DFT results

[r2SCAN meta-GGA] LuB2 in contact with α-Ga2O3 (0001): interface energy E_int = -2.63 J/m2
[r2SCAN+rVV10] tetragonal RhAuBi4 (P4/mmm, tetragonal): EFG V_zz (Au) = -1.85 ×10²¹ V/m², quadrupole asymmetry parameter for gold = 0.00, modulus of the gold nuclear quadrupole coupling e²Qq/h = 24.5 MHz, frequency of the uppermost Au NQR line = 12.3 MHz
[r2SCAN + SOC] Ca3Ga5 (Cmcm), electrons (remark: The undoped crystal's own electrons and holes change the coefficient by 10 μV/K or more up to 10²¹ per cm³ at 300 K, up to 10²¹ at 600 K and up to 10²¹ at 900 K, and the second set's often at heavier doping and lower temperature too. Those values, of which some even have their sign reversed, hang on the overlap, and on giving electrons and holes the same relaxation time. r2SCAN can close a real gap. HSE06 gives these bands no gap): Seebeck coefficient (1e+20 cm⁻³ doping, 300 K) = 5 μV K⁻¹, Seebeck coefficient (1e+21 cm⁻³ doping, 300 K) = 8 μV K⁻¹
[r2SCAN + SOC] Ni2RuRh (Cm): magnetocrystalline anisotropy constant = 0.027 MJ/m³, magnetic anisotropy ΔE = 0.0040 meV per magnetic atom
[HSE06 hybrid DFT] cubic Ca6HfO8 (Fm-3m, cubic), hafnium-on-calcium antisite defect: transition level ε(+1/0) measured down from the CBM = 0.24 eV, transition level ε(0/−1) measured down from the CBM = 0.13 eV
[PBEsol on HSE06 bands] wolframite-type scandium niobate, electrons (remark: Along at least one direction, the mobility isn't converged; The power factor isn't converged with the carriers' mesh of wavevectors): effective DOS at room temperature = 7.9 ×10¹⁹ per cm³, model-predicted Seebeck coefficient α at a doping level of 1e18 cm⁻³ and T = 300 K = -550 μV K⁻¹, modeled maximum power factor at room temperature = 7.0 μW/(cm K²), high-frequency dielectric constant = 4.70, static dielectric constant ε_0 = 26.4, phonon cutoff energy = 108 meV
[HSE06 hybrid DFT] glassy Si–N–O (40 at.% Si, 40 at.% N and 20 at.% O), vacancy on the oxygen site, mean over sites (remark: this method failed its lab check in oxides; a learned potential made the glass): transition level ε(+2/+1) measured from the VBM = 0.75 eV, transition level ε(+2/0) measured from the VBM = 0.75 eV
[r2SCAN+U] tetragonal EuNi2As2 (I4/mmm, tetragonal): asymptotic Curie temperature = -20 K [experimental value: Curie-Weiss temperature = -12 K]
[r2SCAN meta-GGA] orthorhombic potassium barium phosphate (Pnma, orthorhombic), at 300 K: four-phonon share of heat-carrying phonon scattering in per cent = 11, coherences' conductivity κ_C as a percentage of total lattice thermal conductivity = 21
[r2SCAN meta-GGA] orthorhombic Y2Au4Ga5 (Fmmm, orthorhombic): EFG V_zz (Au) = -8.23 ×10²¹ V/m², quadrupole asymmetry parameter for gold = 0.54, modulus of the gold nuclear quadrupole coupling e²Qq/h = 109 MHz, frequency of the uppermost Au NQR line = 57.0 MHz
[r2SCAN with HSE06 band edges] double perovskite Sr2ScTaO6 (P2_1/c, monoclinic), magnesium-for-scandium substitution, in the growth that favours it most (remark: further charges may be stable): formation energy with the Fermi level at midgap = -0.50 eV
[r2SCAN + SOC] tetragonal Y2CrAlC (P4/mmm, tetragonal): orbital moment of Cr for c-axis magnetisation = -0.018 μB
[r2SCAN+rVV10] monoclinic BiHgO2Br (P2_1/m, monoclinic): EFG V_zz (Hg) = 21.5 ×10²¹ V/m², quadrupole asymmetry parameter for mercury = 0.29
[r2SCAN meta-GGA] melt-quenched amorphous Fe0.61Ga0.17B0.22 (remark: a learned potential made the glass): Young modulus = 127.767 GPa
[r2SCAN meta-GGA] rhombohedral perovskite lanthanum aluminum oxide, vacancy on the aluminum sublattice adjacent to a fluorine-for-oxygen substitution (remark: the host may rearrange around F_O–v_Al(+2); the host may rearrange around F_O–v_Al(+1); a level of F_O–v_Al may be missing): transition level ε(+2/+1) measured from the VBM = -0.03 eV
[HSE06 + SOC] sodalite-type Cd4Al6O12S, holes (remark: The holes are so heavy that they may hop rather than move in bands, which the calculation assumes): Seebeck coefficient (1e+18 cm⁻³ doping, 300 K) = 844 μV K⁻¹, Seebeck coefficient (1e+19 cm⁻³ doping, 300 K) = 646 μV K⁻¹, Seebeck coefficient (1e+20 cm⁻³ doping, 300 K) = 447 μV K⁻¹, Seebeck coefficient (1e+21 cm⁻³ doping, 300 K) = 247 μV K⁻¹
[r2SCAN+rVV10 shifted to the HSE06 gap] tetragonal GdBiOSe2 (P4/nmm, tetragonal): α at 589 nm (direct transitions only) = 67 per μm
[r2SCAN with HSE06 band edges] monoclinic RbZn4(BO3)3 (P2/c, monoclinic), manganese-for-zinc substitution, site 4g at 0.21 0.33 0.56, in the growth that favours it most: E_form at the VBM (q = 0) = 0.12 eV
[r2SCAN meta-GGA] Hf4AuGeN2 (P-6m2): EFG V_zz (Au) = -50.2 ×10²¹ V/m², quadrupole asymmetry parameter for gold = 0.00, modulus of the gold nuclear quadrupole coupling e²Qq/h = 665 MHz, frequency of the uppermost Au NQR line = 332 MHz
[r2SCAN+rVV10] Ag (111)/SiO2 (111) (α-cristobalite type) stack: interfacial spacing d = 2.75 angstrom
[r2SCAN meta-GGA] tetragonal Mg3In13 (P4/mmm, tetragonal): hull distance = 20 meV atom⁻¹
[r2SCAN with HSE06 band edges] monoclinic Ba2Bi2O5 (P2_1/c, monoclinic), lanthanum-for-barium substitution, in the growth that favours it most: E_form at the VBM (q = +1) = -1.22 eV
[DFT (PBE)] MgCu2 Laves phase: shear modulus of a randomly oriented polycrystal = 38.2 GPa, Young's modulus (isotropic average) = 101 GPa, isotropic Poisson ratio ν = 0.319, elastic tensor component C11 = 132 GPa, elastic tensor component C12 = 73.5 GPa, elastic tensor component C13 = 73.5 GPa [experimental value: shear modulus = 36 GPa (Voigt average from measured stiffnesses), C11 = 123 GPa, C12 = 71.7 GPa]
[r2SCAN meta-GGA] trigonal Ca2Pd3AuIn2 (P3m1, trigonal): EFG V_zz (Au) = -2.11 ×10²¹ V/m², quadrupole asymmetry parameter for gold = 0.00, modulus of the gold nuclear quadrupole coupling e²Qq/h = 27.9 MHz, frequency of the uppermost Au NQR line = 13.9 MHz
[r2SCAN meta-GGA] cubic TaNi3Se4 (P-43m, cubic): EFG V_zz (Ni) = 2.64 ×10²¹ V/m², modulus of the nickel nuclear quadrupole coupling e²Qq/h = 10.3 MHz, frequency of the uppermost Ni NQR line = 5.16 MHz
[r2SCAN with HSE06 band edges] rhombohedral CdSnF6 (R-3, rhombohedral), niobium-for-tin substitution (remark: further charges may be stable): transition level ε(+1/0) measured down from the CBM = 0.65 eV
[r2SCAN+rVV10 with HSE06 band edges] monoclinic Cd2AsCl2 (P2_1/c, monoclinic), vacancy on the chlorine sublattice, site 4e at 0.42 0.2 0.92: transition level ε(−1/−3) measured from the VBM = 1.71 eV, transition level ε(−1/−3) measured down from the CBM = 0.20 eV
[r2SCAN meta-GGA] tetragonal Ca2Cu3AuGa4 (P-4m2, tetragonal): modulus of the gold nuclear quadrupole coupling e²Qq/h = 19.2 MHz, frequency of the uppermost Au NQR line = 9.62 MHz
[r2SCAN + SOC] rhombohedral YFe12B6 (R-3m, rhombohedral): orbital moment of Y for c-axis magnetisation = -0.010 μB, orbital moment of B for c-axis magnetisation = -0.002 μB, orbital moment μ_L of Y for spins parallel to the a axis = -0.017 μB, orbital moment μ_L of B for spins parallel to the a axis = -0.003 μB
[r2SCAN meta-GGA] Zn2Ge2AsP3 (C2): effective mass of the hole polaron = 0.36 mₑ
[r2SCAN + SOC] Ti5TaIn4 (P4/mmm): magnetocrystalline anisotropy constant = 0.13 MJ/m³, magnetic anisotropy ΔE = 0.051 meV per magnetic atom
[r2SCAN meta-GGA] tetragonal ordered BeSe0.5S0.5 (I-42d, tetragonal): hole Fröhlich parameter α_h = 0.678, hole polaron stabilization energy = 53 meV, effective mass of the hole polaron = 0.81 mₑ